SbI4 (space group P-43m), (210) surface by r2SCAN+rVV10 → WF 5.71 eV
Sc4NbP5 (space group I4/mmm), (001) surface by r2SCAN → WF 4.18 eV
Tb6IrSe5 (131) surface (space group C2/m) by r2SCAN → WF 3.00 eV
Hf5Ge3B (10-10) surface (space group P6_3/mcm) by r2SCAN → WF 4.46 eV
Ra3Sn (space group Pnma), (010) surface by r2SCAN → WF 2.23 eV
Mg2Ga4Sn (111) surface (space group I4/mmm) by r2SCAN → WF 4.13 eV
Sc2SbI2 (0001) surface (space group P-3m1) by r2SCAN → WF 3.79 eV
Ca6Ta7N14 (space group R-3), (10-11) surface by r2SCAN → WF 2.36 eV
LiMg4Cd2Ga (001) surface (space group I4/mcm) by r2SCAN → WF 3.74 eV
pyrite-type rhodium ditelluride (110) surface by r2SCAN+rVV10 → WF 4.86 eV
BaPt2Au (10-17) surface (space group R-3m) by PBEsol → WF 2.63 eV
Sc2WB6 (space group Pbam), (311) surface by r2SCAN → WF 4.16 eV
rock-salt cadmium telluride (331) surface (space group Fm-3m) by r2SCAN+rVV10 → WF 5.14 eV [measured: CdTe (F-43m): work function 5.7 eV]
HgInPb3Bi (0001) surface (space group P-6) by LDA → WF 4.33 eV
RaHg (150) surface (space group Cmcm) by r2SCAN → WF 2.37 eV
Te3Se (space group C2/m), (111) surface by r2SCAN+rVV10 → WF 4.63 eV
TiFeSb (space group F-43m), (100) surface by r2SCAN → WF 3.31 eV
AgTe (311) surface (space group Fm-3m) by r2SCAN+rVV10 → WF 5.23 eV
SnSb2 (110) surface (space group Cmmm) by r2SCAN+rVV10 → WF 4.33 eV
HfTa8Pt8AuAl9 (10-10) surface (space group P31m) by r2SCAN → WF 4.37 eV
Y5GeS4 (110) surface (space group I4/m) by PBEsol → WF 2.39 eV
Tm5Pb2Ge2 (401) surface (space group Cmce) by r2SCAN → WF 3.91 eV
Mn2Co4AlSn (11-20) surface (space group R-3m) by r2SCAN → WF 4.60 eV
Zr2ReCN (001) surface (space group P4/nmm) by PBEsol → WF 2.03 eV